Computed values

A (100) surface slab of PdSc3O (slab thickness of about 9 Å, indexed in the ordered cell, Sc atoms nearest the surface replaced with Lu) was studied in DFT (PBEsol), where its mean distance to the nearest neighbour equals 2.288 Å, its height between the outermost atoms equals 8.409 Å and its distance from a replaced site to the nearest atom of the rest of the film equals 2.238 Å.
The (10-10) face of Al3AuIr2Zr3 (P-62m) (slab thickness = 6.3 Å) was studied in r2SCAN meta-GGA, where its mean distance to the nearest neighbour equals 2.629 Å, its distance between the film's outermost nuclei equals 4.794 Å and its shortest distance between two atoms equals 2.564 Å.